Simulation summary

DFT (r2SCAN) run on HgSb (Pbca) finished: calculated band gap = 0.00 eV